When a film of a-Ti<sub>0.9</sub>La<sub>0.1</sub>O<sub>1.95</sub> on GaN is calculated with r²SCAN (remark: a learned potential made the glass), the insulator density is 3.689 g/cm³ and the insulator's optical permittivity is 4.467. When amorphous Sc0.7Tb0.3O1.5 on SiGe is calculated with r²SCAN (remark: a learned potential made the glass; this method failed its lab check), the insulator density is 5.098 g/cm³ and the insulator's optical permittivity is 4.045.